Si at the coincidence interface of Ru(0001) with TiN(001), one solute atom per 1.01 nm², matched at 16:11 surface cells, rotated by 4.3°, TiN strained by 3.1% and -0.2% by DFT-r2SCAN (remark: not checked against measurements; an idealized interface, with no sites tried inside the TiN) → E$_{seg}$,FS (solute, bulk Ru substitutional site to TiN fracture surface, negative if bound) 1.15 eV
Nb in hcp Ru at the symmetric tilt grain boundary with boundary plane (11-23) and rotation axis [1-100], A = 0.83 nm² per solute by DFT-r2SCAN (remark: not checked against measurements; the host has moments that may be an artifact) → energy change on moving the solute from a substitutional site in bulk Ru to the free-surface site where cleavage leaves it -0.65 eV